Simulation summary

CH₃NH* dissociation to CH₂NH* + H* at the (0001) surface of ruthenium
functional: optB88-vdW//rev-vdW-DF2
remark: not checked against measurements
reaction energy for separately adsorbed reactants and products: -0.16 eV

CHCHCCCH₂CHC* + O* → CCHCH₂CCCHC* + OH* step on the (111) surface of Ir
functional: r²SCAN+rVV10//rev-vdW-DF2
remark: not checked against measurements
reaction energy for separately adsorbed reactants and products: 0.49 eV

reaction Ni(acac)* → Ni* + acac* on Al/Ni-terminated NiAl(110) precovered with 6.4 O per nm², 0.94 nm² cell, acac: acetylacetonate
functional: rev-vdW-DF2
remark: this method puts whole depositions too far uphill; the surface itself rearranges; the search may have missed a lower arrangement of the layer
reaction energy for separately adsorbed reactants and products: 0.28 eV

methylated amorphous SiO2 (a model of SiOCH), with 2.8 Si-CH3 and 1.4 OH per nm², reaction O-H* + APTES → O-Si(OEt)2(C3H8N)* + EtOH (APTES = (3-aminopropyl)triethoxysilane), 1.45 nm² cell
functional: optB88-vdW//r²SCAN+rVV10
remark: not checked against measurements; one patch of a glass that a learned potential made; the slab may have a lower form
adsorbed-product state energy with respect to the isolated reactants: -1.31 eV
ΔE, separated reactants → separated products: -0.64 eV
ΔE_r for non-interacting reactants going to non-interacting products, with the surface annealed: -1.04 eV
energy of desorption of the volatile product: 0.67 eV